Computed values

gaseous Co(CO)2(NO)(N2)⁺, doublet, cation of: dicarbonyl(dinitrogen)(nitrosyl)cobalt / ωB97X-D3(BJ) / zero-point energy 0.809 eV
cleavage of one Al–I bond of Al(acac)I2* to yield Al(acac)I* and I* on the Al/Ni-terminated (110) surface of NiAl, acac: acetylacetonate / r²SCAN+rVV10//rev-vdW-DF2 (remark: this method puts whole depositions too far uphill) / reaction energy (each species adsorbed separately) -0.91 eV
P21/c monoclinic phase of ZrO2 with Gd dopants at 6.25% of cation sites and charge-neutralizing O vacancies at 1.56% of sites, -1% biaxial strain relative to the polar phase's (001) plane, lowest-energy orientation for this phase, one Zr30Gd2O63 SQS cell / r²SCAN+rVV10 / mean Born effective charge of Gd 3.98 e / mean Born effective charge of Zr 5.28 e / mean Born effective charge of O -2.64 e
reaction Ru(tmm)(CO)3* + O* → Ru(CH2C(CH)CH2)(CO)3* + OH* on Ru(0001), tmm: trimethylenemethane / harmonic transition-state theory on optB88-vdW//rev-vdW-DF2 (remark: the same calculation in rev-vdW-DF2 missed its lab check on barriers) / log10 of the forward rate constant in s⁻¹ (200 °C, per site at unit coverages) -3.1 / log10 of the forward rate constant in s⁻¹ (300 °C, per site at unit coverages) -0.3 / log10 of the forward rate constant in s⁻¹ (400 °C, per site at unit coverages) 1.6
mono-F-terminated Si(111), one F per top-layer Si, etch step (*Si)3Si• + CF3I(g) → (*Si)3SiI + CF3(g) (the dangling bond taking I from CF3I), 1.15 nm² surface cell / HSE06-D3(BJ)//r²SCAN+rVV10 with a ωB97M-V cluster correction (remark: not checked against measurements) / adsorption energy before reaction (negative if bound) -0.38 eV / reaction energy (from the separated reactants to the separated products) -0.66 eV / reaction energy (from the separated reactants to the adsorbed products, before desorption) -0.77 eV / desorption energy of the gaseous product 0.12 eV
gas-phase silyl group transfer between AlH(CH3)2 and Si2H6 producing AlH(SiH3)(CH3) and SiH3CH3 / transition-state theory with Eckart tunneling on PW6B95-D3(BJ)//ωB97X-D3(BJ) (remark: not checked against measurements) / log10 of the rate constant in cm³ molecule⁻¹ s⁻¹ (100 °C, high-pressure limit) -31.8 / log10 of the rate constant in cm³ molecule⁻¹ s⁻¹ (200 °C, high-pressure limit) -28.3 / log10 of the rate constant in cm³ molecule⁻¹ s⁻¹ (300 °C, high-pressure limit) -25.9 / log10 of the rate constant in cm³ molecule⁻¹ s⁻¹ (400 °C, high-pressure limit) -24.3
the gas-phase dissociative ionization e⁻ + ZnMe(nPr) → Zn(nPr)⁺ + CH3 + 2 e⁻ / CCSD(T)//ωB97X-D3(BJ) (remark: not checked against measurements) / thermochemical threshold energy at 0 K 9.98 eV
amorphous SiO2 with 4.1 OH per nm², carrying the product of O-H* + Ru(dmpd)2 → O-Ru(dmpd)* + Hdmpd, H2 adsorbed, 1.45 nm² supercell / rev-vdW-DF2//r²SCAN+rVV10 (remark: not checked against measurements; one patch of a glass that a learned potential made; the precursor's own reaction is doubtful; the slab has a lower form) / molecular adsorption energy (negative if bound) -0.51 eV
rupture of the Si–N linkage of Si(NH2)3-NHSiH3, a molecular model of silicon nitride, by HF together with H3PO4 in aqueous medium, extra explicit H2O: 3, etchant: 1 mol/L, preassociated, mechanism: associative / r²SCAN-D4/SMD//B3LYP-D4 (remark: this method missed its lab check; the vibrations don't confirm a saddle) / Gibbs energy of the first transition state relative to the separated reactants (Si-F forms, 25 °C) -1.4 kJ/mol
gas-phase reaction GeMe3Et → GeHMe3 + C2H4 / ωB97M-V//PBE0-D3(BJ) (remark: not checked against measurements) / activation enthalpy at 298 K (one step) 395.4 kJ/mol / Gibbs energy of activation at 298 K and 1 bar (one step) 397 kJ/mol / Gibbs energy of activation at 500 K and 1 bar (one step) 399 kJ/mol / Gibbs energy of activation at 700 K and 1 bar (one step) 399 kJ/mol
tantalum(IV) carbide (Fm-3m, #225), V_Ta–F complex / r²SCAN+rVV10 on rescaled r²SCAN geometries (remark: not checked against measurements) / log10 of the vacancies per host atom needed to trap half of the F (100 °C) -40.4 / log10 of the vacancies per host atom needed to trap half of the F (400 °C) -22.7 / log10 of the vacancies per host atom needed to trap half of the F (800 °C) -14.5
I⁺ fragment ion production via e⁻ + GeH3I → GeH3 + I⁺ + 2e⁻ in the gas phase / PBE0-D3(BJ)//ωB97X-D3(BJ) (remark: not checked against measurements) / thermochemical threshold energy at 0 K 13.22 eV
amorphous oxide with a metal composition of In:Ga:Zn = 2:1:1, O atom (bonded to 3 In and 1 Zn; 2.94 Å from the defect) at interstitial H (charge +1; as a hydroxyl; nearest metals In at 2.6 Å, Ga at 2.6 Å, In at 2.7 Å, Ga at 2.8 Å and In at 2.8 Å) / DFT-r2SCAN (remark: such values missed their lab check; a learned potential made the glass; the sign means little, as η is near 1) / quadrupole coupling C_Q of ¹⁷O 1.55 MHz / field-gradient asymmetry η 0.96
gas-phase dissociation HfCpF2 → HfCpF + F / r²SCAN-D4//ωB97X-D3(BJ) (remark: not checked against measurements) / bond dissociation energy at 0 K 6.90 eV
amorphous oxide with a metal composition of In:Ga:Zn = 3:1:1, O atom (bonded to 2 In and 1 Zn; 3.29 Å from the defect) at an O vacancy holding one H (charge +1; as H on metal; the missing O was bonded to 1 In and 3 Zn; nearest metals Zn at 2.0 Å, Zn at 2.1 Å, Zn at 2.4 Å, In at 2.5 Å and In at 3.0 Å) / HSE06 on r²SCAN geometries (remark: such values missed their lab check; a learned potential made the glass) / quadrupole coupling C_Q of ¹⁷O 3.48 MHz
isolated slab with 6 metal-atom layers built from bulk P42/nmc ZrO2 in the (110) orientation, ε_∥ = +3% (biaxial), both faces clean, symmetry constraints on, (hkl) in the 3.6 × 3.6 × 5.2 Å setting / r²SCAN+rVV10 (remark: not checked against measurements; keeps its phase only while its symmetry is held; the k-mesh can miss a band edge) / electron affinity (from the bulk band edge, mean of both faces) 3.35 eV
gas-phase reaction Ru(C2H5)Cp(CO) + SiH3OH → RuH(OSiH3)(C2H5)Cp(CO), second reactant: a molecular model of a lone silanol, in its smallest model; surface modeled: silica / transition-state theory with Eckart tunneling on ωB97M-V//ωB97X-D3(BJ) (remark: not checked against measurements) / log10 of the rate constant in cm³ molecule⁻¹ s⁻¹ (100 °C, high-pressure limit) -26.9 / log10 of the rate constant in cm³ molecule⁻¹ s⁻¹ (200 °C, high-pressure limit) -24.4 / log10 of the rate constant in cm³ molecule⁻¹ s⁻¹ (300 °C, high-pressure limit) -22.8 / log10 of the rate constant in cm³ molecule⁻¹ s⁻¹ (400 °C, high-pressure limit) -21.6
reaction TiBr4* + SiCl3* → TiBr3* + SiBrCl3* on Si/Ti-terminated C54-TiSi2(131) (axes a < b < c) / harmonic transition-state theory on rev-vdW-DF2 (remark: this method missed its lab check on barriers; close to its periodic image, so may depend on the cell's size; further bonds break past the saddle) / log10 of the forward rate constant in s⁻¹ (200 °C, per site at unit coverages) -4.4 / log10 of the forward rate constant in s⁻¹ (300 °C, per site at unit coverages) -1.1 / log10 of the forward rate constant in s⁻¹ (400 °C, per site at unit coverages) 1.1 / log10 of the backward rate constant in s⁻¹ (300 °C, per site at unit coverages) 13.1
the first transition state in the aqueous cleavage of the Si-Sn bond of SiH3-SnH3 (a cluster model of SiGeSn) by F⁻, 3 further explicit waters, etchant at 1 mol/L, associative path; at this point: Si-F forms / ωB97M-V/SMD//B3LYP-D4 / Si-Sn Wiberg bond order (bond to the leaving group) 0.91 / intrinsic atomic orbital charge on the central Si 0.47 e / intrinsic atomic orbital charge on the leaving Sn 0.41 e / Si-F Wiberg bond order (forming bond) 0.13
m-hafnium(IV) oxide, Mn substituting for Hf, total spin moment of 3 μB in the 0 charge state and 4 μB in the -1 charge state / DFT-HSE06 (remark: such values missed their lab check) / emission width at 0 K (electron capture at charge 0) 0.60 eV
gas-phase dissociation HfCl3(NEt2)⁻ → HfCl2(NEt2) + Cl⁻ / ωB97M-V//ωB97X-D3(BJ) (remark: not checked against measurements) / dissociation energy at 0 K 2.40 eV
Co2Al5 (P63/mmc) / r²SCAN+rVV10//rev-vdW-DF2 (remark: not checked against measurements) / harmonic free energy of formation at 200 °C -0.385 eV/atom / harmonic free energy of formation at 300 °C -0.380 eV/atom / harmonic free energy of formation at 400 °C -0.375 eV/atom
amorphous oxide with a metal composition of In:Ga:Zn = 5:1:6, O atom (bonded to 1 In and 3 Zn; 2.72 Å from the defect) at an O vacancy holding two H (charge 0; as two H on metals; the missing O was bonded to 1 In and 3 Zn; nearest metals Zn at 1.9 Å, Zn at 1.9 Å, In at 2.1 Å, Zn at 2.2 Å and In at 3.6 Å) / LAK on r²SCAN geometries (remark: such values missed their lab check; a learned potential made the glass) / quadrupole coupling C_Q of ¹⁷O -3.46 MHz
amorphous oxide with a metal composition of In:Ga:Zn = 1:1:4, O atom (bonded to 1 In, 1 Ga and 1 Zn; to 2 In, 1 Ga and 1 Zn without the defect; 3.82 Å from the defect) at interstitial H (charge -1; as H on metal; nearest metals Zn at 1.7 Å, In at 1.8 Å, Zn at 2.6 Å, Ga at 3.2 Å and Zn at 3.2 Å) / DFT-r2SCAN (remark: such values missed their lab check; a learned potential made the glass; usually not the lowest form at this charge) / quadrupole coupling C_Q of ¹⁷O 4.36 MHz / field-gradient asymmetry η 0.68
hfac adsorbed on Ir(211), hfac: hexafluoroacetylacetonate / r²SCAN+rVV10//rev-vdW-DF2 (remark: the same calculation in rev-vdW-DF2 missed its lab check) / formation energy (against H2O(g), CH4(g), HF(g) and H2(g)) 8.01 eV
pristine TiN(100), surface Ti atom (bonded to 5 N, and to O of the adsorbate; 0.1 Å below the adsorbate-free surface's top heavy atom) beside intact adsorbed H2O, at a coverage of 0.86/nm² / RPBE ΔSCF on r²SCAN+rVV10 geometries (remark: its lab check passed, but had no case like this) / core-level Ti 2p3/2 binding-energy shift (relative to the substrate's own line) 0.11 eV
an isolated pair of neutral Pd and Pt atoms, lowest electronic state found, spin-unrestricted / scalar-relativistic MP2 (remark: unlike r2SCAN's) / net number of unpaired spins (1.6 Å apart) 0.00 / net number of unpaired spins (1.8 Å apart) 0.00 / net number of unpaired spins (2 Å apart) 0.00 / net number of unpaired spins (2.2 Å apart) 0.00
an extra Al atom in amorphous AlN, mean over cells' lowest sites / r²SCAN+rVV10 on r²SCAN geometries (remark: not checked against measurements; a learned potential made the glass; charge or spin leaves the guest in some cells; an electronic state is unsure) / transition level above valence band (+1/0) 2.26 eV
amorphous InGaZnO4, Ga atom (bonded to 4 O; 3.97 Å from the defect) at an O vacancy (charge +2; the missing O was bonded to 3 In and 1 Ga; nearest metals Ga at 2.1 Å, In at 2.3 Å, In at 2.4 Å, In at 2.5 Å and Zn at 3.1 Å) / DFT-r2SCAN (remark: not checked against measurements; a learned potential made the glass; includes a lasting rearrangement of the glass; without the cell's charged background, about 0.2 eV higher per unit of positive charge; with the core hole its sign may differ) / initial-state Ga 1s binding-energy shift (relative to its element's mean in the defect-free film) -0.18 eV / initial-state Ga 1s binding-energy shift (relative to the same atom without the defect) 0.29 eV
the reaction OBO* → BO* + O* on Mo(321) / RPBE//rev-vdW-DF2 / activation barrier from the adsorbed reactant 0.76 eV
gas-phase dissociation InF3(NHMe2) → InF2(NHMe2) + F / B2GP-PLYP-D3(BJ)//ωB97X-D3(BJ) (remark: not checked against measurements) / bond dissociation energy at 0 K 4.81 eV
Ir(CH2CHCH2)(CO)2 adsorbed on Si-terminated IrSi(011) (axes b < a < c) / rev-vdW-DF2 / longest C-O bond length within the adsorbate 1.19 Å